DFT results

pyrochlore thallium metaniobate by DFT (r2SCAN) → electron DOS mass 0.33 mₑ, electron effective mass in the lightest direction 0.33 mₑ, m*$_{e}$ along the heaviest axis 0.33 mₑ, CB to CB+1 separation ΔE at the CBM k-point 2.54 eV, DOS effective mass m$_{d}$* for holes 4.47 mₑ, effective hole mass m$_{h}$* along the direction of smallest mass 1.07 mₑ
Si$_{10}$O$_{19}$ (P1) by DFT (r2SCAN) → electron DOS mass 1.19 mₑ, electron effective mass in the lightest direction 0.39 mₑ, CB to CB+1 separation ΔE at the CBM k-point 0.69 eV, DOS effective mass m$_{d}$* for holes 1.29 mₑ, effective hole mass m$_{h}$* along the direction of smallest mass 0.38 mₑ, energy separation to the next band at the valence band maximum 1.41 eV
Ag$_{3}$TeI (Pmmn) by r2SCAN+rVV10 → electron DOS mass 0.17 mₑ, electron effective mass in the lightest direction 0.15 mₑ, m*$_{e}$ along the heaviest axis 0.21 mₑ, CB to CB+1 separation ΔE at the CBM k-point 0.52 eV, DOS effective mass m$_{d}$* for holes 1.01 mₑ, effective hole mass m$_{h}$* along the direction of smallest mass 0.22 mₑ
CsSb2I5Cl2 (Fmm2) by r2SCAN+rVV10 → electron DOS mass 0.79 mₑ, electron effective mass in the lightest direction 0.17 mₑ, CB to CB+1 separation ΔE at the CBM k-point 0.11 eV, DOS effective mass m$_{d}$* for holes 0.70 mₑ, effective hole mass m$_{h}$* along the direction of smallest mass 0.17 mₑ, energy separation to the next band at the valence band maximum 0.20 eV